At the r²SCAN+SOC level, a bromine substitutional on sulfur (BrS) (3-fold site) in Ta4AlS8 (space group F-43m) (3.12% Br-doped) (remark: doubtful: the cells may differ in a second way, such as a distortion that only some of them made, so their differences needn't come from the stated change) shows a DOS within ~0.4 eV of EF of 0.281 states/eV per atom.

At the optB88-vdW level, a neutral hydrogen interstitial (H_i) in Li2TiN2 (space group P-3m1) (45-site supercell, all Δμ = 0 relative to the elemental phases) (remark: doubtful: it includes the strain energy of another functional's geometry) shows a ΔEf of 2.22 eV.

According to DFT-LDA, the (110) surface of InSn3Se4 (space group P4/mmm) (5.9 Å film) (remark: doubtful: it includes the strain energy of another functional's geometry) has a surface formation energy of 0.25 J m⁻².

At the HSE06 hybrid DFT level, the Ti4Nb3Pt2(10-10) surface (space group P-3m1) (7.7 Å thick film) shows a calculated Eg of 0.00 eV.

At the PET-OMAD-S (machine-learned potential) level, Cd2Si2AsP3 (space group C2) shows an enthalpy of formation of -0.18 eV per atom.

According to DFT (PBEsol), a cadmium substitutional on aluminum (CdAl) in CuAlSe2 (space group R3m) (substitution level 1/7) has a DOS within ~0.4 eV of EF of 0.157 states/eV per atom.

According to optB88-vdW, a niobium substitutional on titanium (NbTi) (next to 3 Se and 3 Te) in Ti2Pd3Te8Se2 (space group P3m1) (substitution level 1/6) (remark: doubtful: it includes the strain energy of another functional's geometry) has a substitution energy E_sub of 1.26 eV.

At the PET-OMat-S+D3(BJ) (machine-learned potential) level, a neutral Ga-on-As antisite (site 2 of 4) in Ga3PAs2 (space group Pm) (24-atom cell, from the pure elements) shows a ΔEf of 1.87 eV.

At the PET-OMAD-S (machine-learned potential) level, CaLaRh4In2 (space group P-6m2) shows a bulk modulus B of 79 GPa.

According to DFT-LDA, the TiNiZnIn(110) surface (space group F-43m) (8.7 Å thick film) (remark: doubtful: it includes the strain energy of another functional's geometry) has a surface formation energy of 1.47 J m⁻².

According to DFT-LDA, the Mg2CdS2Se(010) surface (space group Cmc21) (10.7 Å thick film) (remark: doubtful: it includes the strain energy of another functional's geometry) has a surface formation energy of 0.55 J m⁻².

According to SevenNet-l3i5 (machine-learned potential), Ti7Ni6 (space group R-3m) has an enthalpy of formation of -0.38 eV per atom.

At the r²SCAN+SOC level, the AuBi2Sb(11-20) surface (space group R-3m) (10.7 Å thick film) (remark: doubtful: it includes the strain energy of another functional's geometry) shows a surface formation energy of 0.38 J m⁻².

According to B1WC, ordered InP0.125As0.375Sb0.5 (space group R3m) (remark: doubtful: the k-mesh, or the interpolation on it, may be too coarse) has a calculated largest gap near EF of 0.355 eV and a calculated electronic gap between occupied and empty levels of 0.355 eV.

According to rVV10, TaMo3Se4S2Te2 (space group Cm) has a DOS within ~0.4 eV of EF of 0.371 states/eV per atom and a mixing enthalpy with respect to Cm TaMo3Se6Te2 and Cm TaMo3S6Te2 of -0.237 meV per atom.

At the DFT-LDA level, Bi substituting for Hg (site 2 of 2) in CuHgSeBr (space group Pmma) (1 in 8) shows a calculated largest gap near EF of 0.555 eV and a calculated electronic gap between occupied and empty levels of 0.000 eV.

At the DFT (PBEsol) level, a manganese substitutional on iron (MnFe) in eldfellite (NaFeS2O8) (substitution level 1/4) (remark: not the ground state; doubtful: the moment doesn't fit the electron count, so bands are partly filled on this k-mesh) shows a total spin moment per cell of 18.61 Bohr magnetons and a largest on-site spin moment of 3.902 Bohr magnetons.

At the SevenNet-l3i5 (machine-learned potential) level, a lithium substitutional on nickel (LiNi) in PtNi3 (space group P63/mmc) (substitution level 1/18) shows a substitution energy E_sub of -0.55 eV.

At the SCAN level, neutral molybdenum on the hafnium site (MoHf) in HfMoN2 (space group P-6m2) (supercell size: 32 atoms) shows a DOS within ~0.4 eV of EF of 0.455 states/eV per atom.

According to r²SCAN+SOC, Zr6CoIn2 (space group P-62m) has a DOS within ~0.4 eV of EF of 1.070 states/eV per atom.

At the r2SCAN meta-GGA level, ordered InP0.6As0.4 (space group R-3m) shows a cell parameter a of 3.930 Å, a cell length c of 48.50 Å, a ρ of 6.272 g/cc, a mean nearest-neighbour (NN) spacing of 2.758 Å and a min. internuclear distance of 2.723 Å.

At the HSE12s level, Zr substituting for Ca in Ca2PtZn3Ga4 (space group P-4m2) (1 in 8) shows a DOS within ~0.4 eV of EF of 0.344 states/eV per atom.

According to MS1, Hf2Ti3Nb3C4 (space group P3m1) has a DOS within ~0.4 eV of EF of 0.650 states/eV per atom.

At the OFR2 level, a neutral vacant zinc site (VZn) (next to 4 Al and 8 Zn) in Zn7Al (space group C2/m) (in the aluminum-rich limit, using a cell of 32 atoms) (remark: doubtful: it includes the strain energy of another functional's geometry) shows a ΔEf of 0.35 eV.